DFT results

formula; system; theory; remark; total energy difference with respect to the wurtzite phase [meV per formula unit]
zinc blende AlN with Y on 8.33% of the cation sites; stress-free, one quasi-random Al44Y4N48 cell; LDA; not checked against measurements; 63.3
In-doped zinc-blende Ga0.75Sc0.25N (4.17% of cations replaced); σ = 0, single SQS configuration, Ga34Sc12In2N48; r2SCAN; not checked against measurements; 53.5
nitrogen-deficient layered hexagonal AlN (no buckling allowed) with Zn at a cation fraction of 6.25% compensated by vacancies at 2.08% of the nitrogen positions; σ = 0, single SQS configuration, Al45Zn3N47; PBEsol; not checked against measurements; 158.5
sphalerite-type GaN with Zn and Nb occupying 16.7% and 8.33% of the cation sublattice, respectively; σ = 0, single SQS configuration, Ga36Zn8Nb4N48; HSE06 on r²SCAN+rVV10 geometries; not checked against measurements; 67.9
GaN in the flat-layer P6_3/mmc-type hexagonal structure (planarity imposed), 25% of cation sites occupied by B; σ = 0, single SQS configuration, Ga36B12N48; HSE06 on r²SCAN+rVV10 geometries; not checked against measurements; 330.9
zinc blende AlN with La on 8.33% of the cation sites; stress-free, one quasi-random Al44La4N48 cell; LDA; not checked against measurements; 89.9
zinc blende AlN with In on 8.33% of the cation sites; stress-free, one quasi-random Al44In4N48 cell; r²SCAN+rVV10; not checked against measurements; 49.8
Ga0.75Sc0.25N in the flat-layer P6_3/mmc-type hexagonal structure (planarity imposed), 2.08% of cation sites occupied by In; σ = 0, single SQS configuration, Ga35Sc12InN48; PBEsol; not checked against measurements; 248.3
B1-phase ZnO with Li occupying 4.17% and Ga occupying 4.17% of cation sites; σ = 0, single SQS configuration, Zn44Li2Ga2O48; HSE06 on r²SCAN+rVV10 geometries; the same calculation in r2SCAN+rVV10 missed its lab check; 241.1
rock salt ZnO with In on 4.17% of the cation sites and compensating vacancies on 2.08% of the cation sites; stress-free, one quasi-random Zn45In2O48 cell; HSE06 on r²SCAN+rVV10 geometries; the same calculation in r2SCAN+rVV10 missed its lab check; 218.6
GaN in the flat-layer P6_3/mmc-type hexagonal structure (planarity imposed), 41.7% of cation sites occupied by In; σ = 0, single SQS configuration, Ga28In20N48; HSE06 on r²SCAN+rVV10 geometries; not checked against measurements; 409.9
GaN in the flat-layer P6_3/mmc-type hexagonal structure (planarity imposed), 50% of cation sites occupied by Lu; σ = 0, single SQS configuration, Ga24Lu24N48; PBEsol; not checked against measurements; 115.3
layered hexagonal (held flat) GaN with Zn on 4.17% of the cation sites and Zr on 4.17% of the cation sites; stress-free, one quasi-random Ga44Zn2Zr2N48 cell; HSE06 on r²SCAN+rVV10 geometries; not checked against measurements; 426.9
rock-salt GaN doped with 16.7 at.% Er (cation basis); σ = 0, single SQS configuration, Ga40Er8N48; r2SCAN; the same calculation in r2SCAN+rVV10 missed its lab check; 677.2
rock salt GaN with Yb on 16.7% of the cation sites; stress-free, one quasi-random Ga40Yb8N48 cell; LDA; the same calculation in r2SCAN+rVV10 missed its lab check; 606.5
zinc blende GaN with Sc on 50% of the cation sites; stress-free, one quasi-random Ga24Sc24N48 cell; HSE06 on r²SCAN+rVV10 geometries; not checked against measurements; 37.9
zinc blende AlN with Mg on 16.7% of the cation sites and Ta on 8.33% of the cation sites; stress-free, one quasi-random Al36Mg8Ta4N48 cell; r2SCAN; not checked against measurements; 120.7
B-doped zinc-blende Al0.75Sc0.25N (8.33% of cations replaced); σ = 0, single SQS configuration, Al32Sc12B4N48; HSE06 on r²SCAN+rVV10 geometries; not checked against measurements; 99.9
zinc blende GaN with Ca on 8.33% of the cation sites and Zr on 8.33% of the cation sites; stress-free, one quasi-random Ga40Ca4Zr4N48 cell; r²SCAN+rVV10; not checked against measurements; 31.8
zinc blende GaN with Mg on 25% of the cation sites and Zr on 25% of the cation sites; stress-free, one quasi-random Ga24Mg12Zr12N48 cell; r2SCAN; not checked against measurements; 65.0
rock-salt Al0.75Sc0.25N doped with 16.7 at.% Y (cation basis); σ = 0, single SQS configuration, Al28Sc12Y8N48; PBEsol; the same calculation in r2SCAN+rVV10 missed its lab check; 74.1
zinc blende Al0.75Sc0.25N with Hf on 6.25% of the cation sites and compensating vacancies on 2.08% of the cation sites; stress-free, one quasi-random Al32Sc12Hf3N48 cell; LDA; not checked against measurements; 134.2
B1-phase Al0.67Sc0.33N with Ca occupying 2.08% and Hf occupying 2.08% of cation sites; σ = 0, single SQS configuration, Al30Sc16HfCaN48; r²SCAN+rVV10; this method missed its lab check; 107.3
sphalerite-type AlN with Ca and Ti occupying 16.7% and 16.7% of the cation sublattice, respectively; σ = 0, single SQS configuration, Al32Ca8Ti8N48; HSE06 on r²SCAN+rVV10 geometries; not checked against measurements; 80.6